Calculated properties

| Formula | System | Functional | Remark | Isotropic ⁶⁷Zn hyperfine coupling [MHz] | Principal ⁶⁷Zn hyperfine value (smallest in size) [MHz] | Principal ⁶⁷Zn hyperfine value (middle in size) [MHz] | Principal ⁶⁷Zn hyperfine value (largest in size) [MHz] |
|---|---|---|---|---|---|---|---|
| amorphous 1:1:2 indium-gallium-zinc oxide | Zn atom (neighbours O at 1.87, 1.88 and 2.06 Å; nearest metal In at 2.81 Å; 2.02 Å from the defect) at an O vacancy (charge +1; the missing O was bonded to 3 In and 1 Zn; nearest metals In at 2.0 Å, Zn at 2.0 Å, In at 2.4 Å, In at 2.8 Å and Zn at 3.7 Å) | LAK on r²SCAN geometries | not checked against measurements; a learned potential made the glass; the isotropic part lacks core polarization; this form is never the stable one in HSE06 | 88.0 | 77.0 | 81.0 | 105 |
| amorphous 2:1:3 indium-gallium-zinc oxide | Zn atom (neighbours O at 1.89, 1.96 and 1.99 Å; nearest metal In at 2.78 Å; 1.56 Å from the defect) at an O vacancy (charge +1; the missing O was bonded to 1 In and 2 Zn; nearest metals Zn at 1.6 Å, In at 2.0 Å, Zn at 2.5 Å, Zn at 3.3 Å and Zn at 3.4 Å) | r2SCAN | not checked against measurements; a learned potential made the glass; the structure isn't a minimum in HSE06; it may ionize in a larger cell; the isotropic part lacks core polarization; this form is never the stable one in HSE06 | 63.7 | 55.2 | 60.4 | 75.7 |
| a-Ga-Zn-O (cation ratio Ga:Zn = 1:5) | Zn atom (neighbours O at 1.82, 1.87 and 2.02 Å; nearest metal Ga at 2.86 Å; 2.08 Å from the defect) at an O vacancy holding one H (charge 0; as H on metal; the missing O was bonded to 1 Ga and 3 Zn; nearest metals Ga at 1.7 Å, Zn at 2.1 Å, Zn at 2.1 Å, Zn at 2.5 Å and Ga at 3.2 Å) | LAK on r²SCAN geometries | not checked against measurements; a learned potential made the glass; the isotropic part lacks core polarization; this form is never the stable one in HSE06 | -16.4 | -10.1 | -17.4 | -21.7 |
| a-In-Zn-O (cation ratio In:Zn = 1:1) | Zn atom (neighbours O at 1.93, 1.96, 2.05 and 2.06 Å; H at 1.87 Å; nearest metal Zn at 2.77 Å; 1.87 Å from the defect) at interstitial H (charge 0; as H on metal; nearest metals Zn at 1.6 Å, Zn at 1.9 Å, In at 2.4 Å, Zn at 3.1 Å and Zn at 3.2 Å) | r2SCAN | a learned potential made the glass; the structure isn't a minimum in HSE06; the isotropic part lacks core polarization; this form is never the stable one in HSE06 | -27.9 | -19.2 | -27.7 | -36.8 |
| amorphous InGaZnO4 of low density (4.75 g/cm³) | Zn atom (neighbours O at 1.98, 2.00, 2.02 and 2.02 Å; nearest metal Zn at 2.78 Å; 5.06 Å from the defect) at an O vacancy (charge +1; the missing O was bonded to 1 In, 1 Ga and 1 Zn; nearest metals In at 1.8 Å, Zn at 2.0 Å, Ga at 2.8 Å, In at 3.6 Å and Zn at 4.0 Å) | HSE06 on r²SCAN geometries | not checked against measurements; a learned potential made the glass; the isotropic part lacks core polarization; this form is never the stable one in HSE06 | 3.6 | 2.8 | 3.0 | 5.0 |
| a-In-Zn-O (cation ratio In:Zn = 1:5) | Zn atom (neighbours O at 1.92, 1.95 and 1.96 Å; H at 1.72 Å; nearest metal Zn at 2.84 Å; 1.72 Å from the defect) at interstitial H (charge 0; as H on metal; nearest metals Zn at 1.7 Å, Zn at 1.7 Å, Zn at 2.5 Å, Zn at 2.9 Å and Zn at 3.0 Å) | LAK on r²SCAN geometries | a learned potential made the glass; the structure isn't a minimum in HSE06; the isotropic part lacks core polarization; this form is never the stable one in HSE06 | -28.5 | -17.8 | -27.4 | -40.4 |
| amorphous 1:1:4 indium-gallium-zinc oxide | Zn atom (neighbours O at 1.95, 1.97 and 2.01 Å; nearest metal Zn at 3.08 Å; 1.95 Å from the defect) with the most spin in its sphere at an O vacancy (charge +1; the missing O was bonded to 3 Zn; nearest metals Zn at 1.9 Å, Zn at 1.9 Å, Zn at 2.5 Å, Zn at 3.0 Å and Zn at 3.0 Å) | LAK on r²SCAN geometries | not checked against measurements; a learned potential made the glass; it may ionize in a larger cell; the isotropic part lacks core polarization; this form is never the stable one in HSE06 | 274 | 264 | 266 | 291 |
| amorphous In-Ga-Zn oxide (In:Ga:Zn = 1:3:6) | Zn atom (neighbours O at 1.94, 2.00, 2.11, 2.28 and 2.41 Å; nearest metal Ga at 2.93 Å; 4.37 Å from the defect) at an O vacancy (charge +1; the missing O was bonded to 2 Ga and 1 Zn; nearest metals Ga at 1.8 Å, Zn at 2.2 Å, Ga at 2.3 Å, Zn at 3.1 Å and Ga at 3.1 Å) | HSE06 on r²SCAN geometries | not checked against measurements; a learned potential made the glass; it may ionize in a larger cell; the isotropic part lacks core polarization; this form is never the stable one in HSE06 | 16.4 | 16.1 | 16.4 | 16.7 |
| amorphous Ga-Zn oxide (Ga:Zn = 1:1) | Zn atom (neighbours O at 1.85, 1.97 and 1.97 Å; nearest metal Ga at 2.71 Å; 2.04 Å from the defect) at an O vacancy (charge +1; the missing O was bonded to 1 Ga and 2 Zn; nearest metals Ga at 1.7 Å, Zn at 2.0 Å, Zn at 2.1 Å, Zn at 2.9 Å and Zn at 3.8 Å) | HSE06 on r²SCAN geometries | not checked against measurements; a learned potential made the glass; the isotropic part lacks core polarization; this form is never the stable one in HSE06 | 29.9 | 25.0 | 27.2 | 37.4 |
| amorphous 1:2:1 indium-gallium-zinc oxide | Zn atom (neighbours O at 1.95, 1.98, 2.01 and 2.04 Å; nearest metal Ga at 3.01 Å; 3.17 Å from the defect) at interstitial H (charge 0; as H on metal; nearest metals Zn at 1.6 Å, Ga at 2.6 Å, Zn at 3.2 Å, Ga at 3.4 Å and In at 3.4 Å) | HSE06 on r²SCAN geometries | a learned potential made the glass; the structure isn't a minimum in HSE06; the isotropic part lacks core polarization; this form is never the stable one in HSE06 | -6.8 | -6.2 | -6.8 | -7.4 |
| amorphous Ga-Zn oxide (Ga:Zn = 1:2) | Zn atom (neighbours O at 1.91, 1.98 and 2.11 Å; nearest metal Ga at 3.05 Å; 2.01 Å from the defect) at an O vacancy (charge +1; the missing O was bonded to 1 Ga and 2 Zn; nearest metals Ga at 1.7 Å, Zn at 2.0 Å, Zn at 2.3 Å, Ga at 3.2 Å and Ga at 3.5 Å) | HSE06 on r²SCAN geometries | not checked against measurements; a learned potential made the glass; the isotropic part lacks core polarization; this form is never the stable one in HSE06 | 125 | 118 | 120 | 137 |
| a-In-Zn-O (cation ratio In:Zn = 1:3) | Zn atom (neighbours O at 1.91, 1.92 and 2.01 Å; nearest metal Zn at 3.01 Å; 2.0 Å from the defect) at an O vacancy (charge +1; the missing O was bonded to 1 In and 3 Zn; nearest metals Zn at 1.8 Å, Zn at 2.0 Å, Zn at 2.4 Å, In at 2.6 Å and Zn at 3.1 Å) | LAK on r²SCAN geometries | not checked against measurements; a learned potential made the glass; it may ionize in a larger cell; the isotropic part lacks core polarization; this form is never the stable one in HSE06 | 128 | 119 | 122 | 144 |
| amorphous In-Ga-Zn oxide (In:Ga:Zn = 2:1:2) | Zn atom (neighbours O at 1.93, 1.96 and 2.01 Å; nearest metal Zn at 2.81 Å; 1.47 Å from the defect) with the most spin in its sphere at an O vacancy (charge +1; the missing O was bonded to 1 In and 3 Zn; nearest metals Zn at 1.5 Å, Zn at 2.1 Å, In at 2.5 Å, Zn at 3.5 Å and Ga at 3.6 Å) | LAK on r²SCAN geometries | not checked against measurements; a learned potential made the glass; it may ionize in a larger cell; the isotropic part lacks core polarization; this form is never the stable one in HSE06 | 396 | 384 | 386 | 419 |
| amorphous 2:1:1 indium-gallium-zinc oxide | Zn atom (neighbours O at 1.93, 1.93, 1.94 and 2.05 Å; H at 1.69 Å; nearest metal Zn at 2.74 Å; 1.69 Å from the defect) at interstitial H (charge 0; as H on metal; nearest metals Zn at 1.7 Å, In at 2.1 Å, Zn at 2.6 Å, In at 2.8 Å and In at 3.0 Å) | r2SCAN | a learned potential made the glass; the structure isn't a minimum in HSE06; the isotropic part lacks core polarization; this form is never the stable one in HSE06 | -43.3 | -25.5 | -38.9 | -65.3 |
| a-Ga-Zn-O (cation ratio Ga:Zn = 2:1) | Zn atom (neighbours O at 1.93, 1.95, 1.99 and 2.01 Å; nearest metal Zn at 2.86 Å; 4.47 Å from the defect) at an O vacancy holding two H (charge +1; as two H on metals; the missing O was bonded to 2 Ga and 1 Zn; nearest metals Zn at 1.8 Å, Ga at 1.9 Å, Ga at 2.2 Å, Ga at 3.0 Å and Ga at 3.3 Å) | HSE06 on r²SCAN geometries | a learned potential made the glass; the structure isn't a minimum in HSE06; the isotropic part lacks core polarization; this form is never the stable one in HSE06 | -3.6 | -1.5 | -4.1 | -5.0 |
| amorphous In-Zn oxide (In:Zn = 2:1) | Zn atom (neighbours O at 1.94, 2.01, 2.02 and 2.07 Å; H at 1.72 Å; nearest metal Zn at 2.99 Å; 1.72 Å from the defect) at interstitial H (charge 0; as H on metal; nearest metals Zn at 1.7 Å, Zn at 2.4 Å, In at 2.8 Å, In at 3.1 Å and Zn at 3.2 Å) | LAK on r²SCAN geometries | a learned potential made the glass; the structure isn't a minimum in HSE06; the isotropic part lacks core polarization; this form is never the stable one in HSE06 | -31.4 | -11.5 | -34.8 | -47.9 |